Computed values

Crystal & System & Method & Remark & Result \\
\hline
gas-phase reaction S(OiPr)2 → S(OH)(OiPr) + propene & - & CCSD(T)//PBE0-D3(BJ) & not checked against measurements & ΔH_rxn at 298 K 75.6 kJ/mol \\
gas-phase reaction ZrEt4 → ZrHEt3 + C2H4 & - & PBE0-D3(BJ) & not checked against measurements & ΔH_rxn at 298 K 127.8 kJ/mol; molar reaction entropy Δ_rS_m at 298 K and 1 bar 126 J/(mol K) \\
gas-phase reaction Si3H8 → SiH3SiH + SiH4 & - & ωB97M-V//PBE0-D3(BJ) & - & Δ_rH(298 K) 218.8 kJ/mol \\
gas-phase conversion of MoBr4 to MoBr3I via protonolysis by HI with release of HBr & - & PW6B95-D3(BJ)//ωB97X-D3(BJ) & the same calculation in ωB97M-V missed its lab check on transition metals' reaction enthalpies & Δ_rH(298 K) -2.5 kJ/mol \\
gas-phase NH3 activation by Ru(CH2CHCHCH2)(CO)2 through oxidative addition to yield RuH(CH2CHCHCH2)(NH2)(CO)2 & - & CCSD(T)//ωB97X-D3(BJ) & the same calculation in ωB97M-V missed its lab check on transition metals' reaction enthalpies; a species has a lower, rearranged form & Δ_rH(298 K) 30.6 kJ/mol \\
ligand redistribution RuF5(g) + AlH(CH3)2(g) → RuHF4(g) + Al(CH3)2F(g) & - & CCSD(T)//ωB97X-D3(BJ) & not checked against measurements & Δ_rH(298 K) -298.5 kJ/mol \\
gas-phase reaction AsH2(OiPr) → AsH2(OH) + propene & - & r²SCAN-D4//PBE0-D3(BJ) & not checked against measurements & ΔH_rxn at 298 K 73.0 kJ/mol \\
gas-phase abstraction Rh(EtCp)(chd) + H → Rh(cyclo[C(CHCH3)CHCHCHCH])(chd) + H2 & chd: 1,3-cyclohexadiene & ωB97M-V//ωB97X-D3(BJ) & this method missed its lab check on transition metals' reaction enthalpies & Δ_rH(298 K) -57.4 kJ/mol; Gibbs free energy of reaction at 100 °C and 1 bar -70.7 kJ/mol; Gibbs free energy of reaction at 200 °C and 1 bar -74.3 kJ/mol; Gibbs free energy of reaction at 300 °C and 1 bar -77.9 kJ/mol; Gibbs free energy of reaction at 400 °C and 1 bar -81.6 kJ/mol \\
gas-phase reaction SiHCl3 → SiCl3 + H & - & r²SCAN-D4//PBE0-D3(BJ) & not checked against measurements & Δ_rH(298 K) 363.4 kJ/mol \\
gas-phase reaction CH3CH(CH3)NCCH2 → CH3CHCH3 + CH2CN & - & RPBE//PBE0-D3(BJ) & not checked against measurements & Δ_rH(298 K) 187.2 kJ/mol \\
gas-phase reaction SiCl(CH3)3 + cyclo[OSiH2OSiH2OSiH2] → Si(CH3)3(OSiH2OSiH2OSiH2Cl) & second reactant: a molecular model of a siloxane ring of three Si; surface modeled: silica & ωB97M-V//ωB97X-D3(BJ) & not checked against measurements & Δ_rH(298 K) -22.6 kJ/mol; Gibbs free energy of reaction at 100 °C and 1 bar 30.6 kJ/mol; Gibbs free energy of reaction at 200 °C and 1 bar 46.4 kJ/mol; Gibbs free energy of reaction at 300 °C and 1 bar 62.3 kJ/mol; Gibbs free energy of reaction at 400 °C and 1 bar 78.2 kJ/mol \\
gas-phase reaction TiCpCl3 → TiCl3 + Cp & - & r²SCAN-D4//PBE0-D3(BJ) & not checked against measurements & Δ_rH(298 K) 314.3 kJ/mol \\
gas-phase reaction WO2(OiPr)2 → WO2(OH)(OiPr) + propene & - & ωB97M-V//PBE0-D3(BJ) & not checked against measurements & ΔH_rxn at 298 K 73.9 kJ/mol; ΔG_rxn at 298 K and 1 bar 18 kJ/mol; ΔG_rxn at 500 K and 1 bar -22 kJ/mol; ΔG_rxn at 700 K and 1 bar -63 kJ/mol \\
the gas-phase reaction Al(CH3)2Cl → Al(CH3)2 + Cl & - & ωB97M(2)//PBE0-D3(BJ) & not checked against measurements & Δ_rH(298 K) 514.0 kJ/mol \\
gas-phase reaction ZnCl(NHMe) → ZnHCl + HN=CH2 & - & PBE0-D3(BJ) & not checked against measurements & ΔH_rxn at 298 K 114.8 kJ/mol; molar reaction entropy Δ_rS_m at 298 K and 1 bar 132 J/(mol K) \\
gas-phase reaction Cu(hfac)(vtms) + H2 → CuH(vtms) + Hhfac & hfac: hexafluoroacetylacetonato, vtms: vinyltrimethylsilane & CCSD(T)//PBE0-D3(BJ) & not checked against measurements & ΔH_rxn at 298 K 182.2 kJ/mol \\